## Co$_{2}$NbV (space group P4/mmm)
PET-OMat-S (machine-learned potential) results
highest zone-centre vibration of the computed cell: 289.7 cm⁻¹
energy of mixing from CoV and CoNb in the P4/mmm structure: 23.34 meV/atom

## Bi$_{3}$Hf$_{2}$Sn (space group P$\bar{4}$m2)
MACE-MPA-0 (machine-learned potential) results
highest zone-centre vibration of the computed cell: 162.1 cm⁻¹

## Bi$_{3}$Mg$_{4}$SbSr$_{2}$ (space group Amm2)
Hartree-Fock results
highest zone-centre vibration of the computed cell: 299.8 cm⁻¹
energy of mixing from SrMg2Bi2 and SrMg2Sb2 in the I4/mmm structure: 0.907 meV/atom

## BaBr$_{4}$I$_{4}$Sr$_{3}$ (space group I4mm)
PET-OMat-S (machine-learned potential) results
highest zone-centre vibration of the computed cell: 140.8 cm⁻¹

## Ag2CdSnS4 (space group I-42m)
MACE-MPA-0 (machine-learned potential) results
highest zone-centre vibration of the computed cell: 303.1 cm⁻¹

## GaI$_{2}$InSe$_{2}$ (space group P1)
PET-OMat-S+D3(BJ) (machine-learned potential) results
highest zone-centre vibration of the computed cell: 251.6 cm⁻¹
energy of mixing from GaSeI and InSeI in the C2/m structure: 10.61 meV/atom

## BrCl$_{5}$Fr$_{2}$Mn$_{2}$ (space group Amm2)
r2SCAN meta-GGA results
remark: not the ground state
highest zone-centre vibration of the computed cell: 269.1 cm⁻¹
largest spin moment on one atom: 4.555 μB
energy of mixing from FrMnCl3 and FrMnBr3 in the P63/mmc structure: 2.246 meV/atom

## SnSi (space group Cm)
GGA-PBEsol results
remark: doubtful: it relaxed to a cell whose proportions differ from the given one's by over 8%
highest zone-centre vibration of the computed cell: 463.7 cm⁻¹

## PtS$_{4}$Zr (space group C2/m)
PET-OMat-S+D3(BJ) (machine-learned potential) results
highest zone-centre vibration of the computed cell: 350.7 cm⁻¹

## tetragonal cuprous mercuric iodide
r2SCAN meta-GGA results
highest zone-centre vibration of the computed cell: 135.9 cm⁻¹

## ordered LaSe$_{1.5}$S$_{0.5}$ (space group Imm2)
r2SCAN meta-GGA results
highest zone-centre vibration of the computed cell: 400.6 cm⁻¹
energy of mixing from LaSe2 and LaS2 in the Immm structure: 28.44 meV/atom

## Sr2CaRuO6 (space group I4/m)
SevenNet-l3i5 (machine-learned potential) results
highest zone-centre vibration of the computed cell: 693.4 cm⁻¹